First-principles data

With LAK + Landauer transport, we obtain for Ta at the Σ9 (221)[1-10] symmetric tilt boundary in face-centred cubic Ir (solute in place of Ir, solute density per area 2.25 nm⁻²) (remark: the same calculation in r2SCAN missed its lab check on pure metals' clean boundaries; may not be converged) an additional specific resistance due to the solute of 0.153 fΩ m², a specific resistance (resistance × area) of 0.828 fΩ m², an average probability of electron reflection of 61.5 % and a Landauer conductance per unit cross-sectional area of 0.7425 ×10¹⁵ S/m².
Calculations on carbon at the (110) twist boundary (Σ3) of bcc tungsten (interstitial, 1.17 solute atoms/nm²) with PBEsol + spin-orbit coupling + Landauer transport (remark: the same calculation in r2SCAN missed its lab check on pure metals' clean boundaries; the functionals differ widely on the added resistance; may not be converged) yield an additional specific resistance due to the solute of -0.16 fΩ m², a specific resistance (resistance × area) of 1.49 fΩ m², an average probability of electron reflection of 52.7 % and a Landauer conductance per unit cross-sectional area of 0.3543 ×10¹⁵ S/m².